DFT results

## ordered Hf0.5Zr0.5O2 (Pc), V(O)-V(Zr) complex, ordered alloy
PBE0 results
remark: v_O–v_Zr(-6) may not be converged
metastable transition level above valence band (-5/-6): 5.88 eV

## orthorhombic Bi2SiO5 (Cmc21), Cl(O) center, 8b site (0.25, 0.49, 0.22)
r²SCAN with HSE06 band edges results
remark: further charges may be stable
transition level above valence band (+1/0): 3.82 eV
transition level below conduction band (+1/0): 0.20 eV